{"formula": "zero-bias MIM junction of FE HfO₂(001) (Pca2_1) with W(110) on both sides", "case": "8 cation planes thick, bcc W strained to fit the film, abrupt single-domain model, polarization counted from cubic fluorite, with 1/2 O added and 1/2 H added for each outermost cation at its top interface, polarized away from the top interface", "xc": "PBEsol with a finer k-mesh on r2SCAN+rVV10 geometries", "remark": "not checked against measurements; includes any change in the interface's reconstruction", "energy change from the stoichiometric interface (relative to O2 and H2 at 0 K, uncorrected) [eV per OH added]": -4.41}
{"formula": "zero-bias junction of FE Hf₀.₅Zr₀.₅O₂(001) (Pca2_1) with O-terminated IrO₂(100) on both sides", "case": "8 cation planes thick, ordered alloy, rutile IrO2 strained to fit the film, abrupt single-domain model, polarization counted from cubic fluorite, with 1/2 O added and 1/2 H added for each outermost cation at its top interface, polarized away from the top interface", "xc": "LDA on r2SCAN+rVV10 geometries", "remark": "not checked against measurements; the reference film became distorted at an interface; includes any change in the interface's reconstruction", "energy change from the stoichiometric interface (relative to O2 and H2 at 0 K, uncorrected) [eV per OH added]": -1.37}
{"formula": "a shorted capacitor of polar (Pca21) Hf0.5Zr0.5O2 (001) between Ti-ended TiN(111) electrodes", "case": "8 cation planes thick, ordered alloy, rock-salt TiN strained to fit the film, abrupt single-domain model, polarization counted from cubic fluorite, with 1/2 O added and 1/2 H added for each outermost cation at its top interface, polarized toward the top interface", "xc": "spin-polarized r2SCAN+rVV10 on geometries relaxed without spin", "remark": "not checked against measurements; the reference film became distorted at an interface; includes any change in the interface's reconstruction", "energy change from the stoichiometric interface (relative to O2 and H2 at 0 K, uncorrected) [eV per OH added]": -6.30}